DFT results

compound & case & method & remark & result \\
\hline
α-quartz SiO2(0001) with 9.7 geminal silanols per nm² & etch step (*O)Si(OH)3 + H2O(g) + H2O(g) → *OH + H2O(g) + Si(OH)4(g) (H2O breaking the last Si-O back bond, with a second H2O as the proton's relay; once the site has reacted with 1 H2O), 1.44 nm² cell & HSE06-D3(BJ)//r2SCAN+rVV10 with a CCSD(T) cluster correction & not checked against measurements & pre-reaction coadsorption energy of the two molecules (negative values indicate binding) -1.08 eV; energy of the separated products relative to the separated reactants 1.25 eV; reaction energy from separated reactants to adsorbed products -0.88 eV \\
H-terminated Si(110) (one H per surface Si atom) & etch step (*Si)(*SiH)2SiH + HF(g) + NH3(g) → (*Si)(*SiH)2SiF + H2(g) + NH3(g) (HF replacing H, with NH3 as the proton's relay), simulation box with 1.25 nm² in-plane area & HSE06-D3(BJ)//r2SCAN+rVV10 & not checked against measurements & pre-reaction coadsorption energy of the two molecules (negative values indicate binding) -0.85 eV; energy of the separated products relative to the separated reactants -0.82 eV; reaction energy from separated reactants to adsorbed products -1.06 eV; energy required to desorb both gaseous products 0.24 eV \\